Simulation summary

| Crystal | Symmetry | Case | Theory | Remark | Result | lab value |
|---|---|---|---|---|---|---|
| vacancy-ordered double perovskite cesium platinum iodide | - | - | HSEsol | - | net spin moment 0.00 μB/atom | - |
| Ir2ErSi | Pnma, no. 62 | - | GGA-PBE | - | formation energy -0.89 eV atom⁻¹ | - |
| Ba<sub>2</sub>SiO<sub>3</sub>(CO<sub>3</sub>) | No. 4 | start: r²SCAN | G0W0@r2SCAN | - | lowest direct QP gap from one-shot GW starting from r2SCAN 7.91 eV; smallest vertical gap minus band gap by single-shot GW on r2SCAN orbitals 0.07 eV | - |
| Mg<sub>3</sub>Nb<sub>6</sub>O<sub>11</sub> | No. 164 | - | r²SCAN | - | formation energy -2.68 eV atom⁻¹ | - |
| Sr<sub>3</sub>Fe<sub>2</sub>W<sub>2</sub>O<sub>12</sub> | No. 81 | - | r2SCAN+U | - | formation energy -2.53 eV atom⁻¹ | - |
| SrCu<sub>2</sub>Si<sub>2</sub> | No. 139 | - | GGA-PBE | - | ρ 5.13 g/cm³; formation energy with respect to competing phases -53 meV/atom; crystal binding energy relative to isolated atoms 3.92 eV atom⁻¹; total density of states (TDOS) at E<sub>F</sub> 0.33 per eV per atom | - |
| Au<sub>2</sub>InBi<sub>2</sub> | No. 186 | non-spin-polarized | r²SCAN | - | bulk elastic modulus 75 GPa | - |
| WO<sub>3</sub> (tungsten trioxide) | No. 62 | - | GGA-PBE | - | ρ 6.77 g/cm³; formation energy with respect to competing phases -52 meV/atom; crystal binding energy relative to isolated atoms 6.61 eV atom⁻¹ | WO3 (P21/c): density = 7.16 g/cm³ (crystalline, approximate), cohesive energy = 2439.8 kJ/mol (standard enthalpy of atomisation at 298 K) |
| Ag<sub>3</sub>Co<sub>2</sub>Cl<sub>10</sub> | No. 148 | - | r2SCAN+U | the magnetic order is undecided | largest atomic magnetic moment 2.44 μ_B; FM stabilisation energy against the most favourable competing order 2 meV per magnetic atom | - |
| Mn2CoNi | Imm2 | - | r²SCAN | - | formation energy -0.14 eV atom⁻¹ | - |
| AgHgSbSe<sub>2</sub>S | No. 36 | - | r2SCAN+rVV10 | - | volume per atom 25.6 Å³/atom | - |
| EuBrCl | No. 129 | - | r2SCAN+rVV10 | - | formation energy -2.54 eV atom⁻¹ | - |
| AgHgSBr | P212121 | - | HSE06 | - | computed VBM–CBM gap 2.36 eV | - |
| Y<sub>2</sub>HfWO<sub>8</sub> | No. 82 | - | r²SCAN | - | net spin moment 0.00 μB/atom | - |
| NaMgBi | P4/nmm | - | HSE06 | - | computed VBM–CBM gap 0.75 eV | - |
| CrMnAs | No. 129 | - | r2SCAN+rVV10 | - | formation energy -0.30 eV atom⁻¹ | - |